Within transition-state theory on rev-vdW-DF2//r2SCAN+rVV10, the reaction Mo(CO)6 → MoC6O6* (in which its C bonds to the surface's O) on aminated monoclinic HfO2(001), with 3.8 bridging NH2 and 3.8 bridging OH per nm² (1.06 nm² cell, gas at 10 Pa) (remark: this method missed its lab check on sticking probabilities; the slab has a lower form; with estimated vibrations) is found to have a log10 of the rate constant of the reaction from the adsorbed state in s⁻¹ (250 °C) of 5.8.
The reaction [C2HN3]H* + RuO4 → [C2HN3]ORuO2(OH)* at a full inhibitor layer of 1,2,4-triazole (bound by triazole → C2H2N3* + ½ H2; 5.4 per nm²) on clean Cu(111) (1.48 nm² cell, gas at 10 Pa) was studied in transition-state theory on optB88-vdW//r2SCAN+rVV10 (remark: not checked against measurements; from a constrained structure, not a true saddle; with estimated vibrations), where its log10 of the rate constant of the reaction from the adsorbed state in s⁻¹ (250 °C) equals -0.8.
Within transition-state theory on optB88-vdW//r2SCAN+rVV10, the reaction RuCpEt(CO)2 → Ru(C5H5)Et(CO)* + CO* (RuCpEt(CO)2 = dicarbonyl(cyclopentadienyl)(ethyl)ruthenium) at a full inhibitor layer of acetylacetone (enol) (bound by Hacac → C5H7O2* + ½ H2; 3.4 per nm²), less one molecule per cell, on clean TiN(100) (1.78 nm² cell, gas at 10 Pa) (remark: not checked against measurements; an unconfirmed saddle; its electronic state is in doubt; with estimated vibrations) is found to have a log10 of the rate constant of the reaction from the adsorbed state in s⁻¹ (250 °C) of -6.4.
Within transition-state theory on optB88-vdW//r2SCAN+rVV10, the reaction HfCp2Me2 → C12H15Hf* + H* (by C-H scission; HfCp2Me2 = bis(cyclopentadienyl)dimethylhafnium) at a full inhibitor layer of acetic acid (bound by AcOH → C2H3O2* + ½ H2; 7.6 per nm²), less one molecule per cell, on clean Ru(0001) (1.57 nm² cell, gas at 10 Pa) (remark: not checked against measurements; a higher saddle may lie on the way; from a constrained structure, not a true saddle; the inhibitors move aside, over an unknown barrier; with estimated vibrations) is found to have a log10 of the rate constant of the reaction from the adsorbed state in s⁻¹ (250 °C) of -17.1.